When In2Si2S5O in Cm is calculated with HSE06, the computed bandgap is 2.01 eV. When Cu2SiSe3 in Cc (+4.5% (100) biaxial strain, out-of-plane dimension fixed) is calculated with HSE06, the computed bandgap is 1.07 eV. When the calcium potassium selenide CaK2Se2 in P-3m1 (+1.6% (10-10) biaxial strain, out-of-plane dimension fixed) is calculated with HSE06, the computed bandgap is 2.80 eV. When the chromium ruthenium phosphide CrRuP in Pnma (+0.8% equibiaxial strain in (001)) is calculated with PBEsol+DMFT, the computed bandgap is 0.00 eV. We ran r2SCAN on the molybdenum oxide Mo2O3 in R-3c (uniaxially strained by +2% along [11-20], zero transverse strain) and found that its computed bandgap is 0.00 eV. When Hf2TiSiC4 in P3m1 (P3m1 order with 20% unlike pairs) is calculated with LDA, the computed bandgap is 0.71 eV. We ran TPSSh on Al8N4AsP3 in Cm (+2.25% uniaxial strain along [010]) and found that its computed bandgap is 0.76 eV. We ran HSE06 on the strontium zirconium platinum antimonide Sr2ZrPt3Sb4 in P-4m2 and found that its computed bandgap is 0.00 eV. When Ti5Ta intermetallic in P-62m is calculated with r2SCAN+SOC, the computed bandgap is 0.00 eV. When ordered BaI1.5Br0.5 in P-3m1 is calculated with optB88-vdW, the computed bandgap is 2.47 eV. When CaAg2SiS4 in Pmn21 (+3% (001) biaxial strain, out-of-plane dimension fixed) is calculated with r2SCAN, the computed bandgap is 2.16 eV. When the silver indium sulfide AgInS in Ima2 is calculated with r2SCAN+D3(BJ), the computed bandgap is 0.00 eV.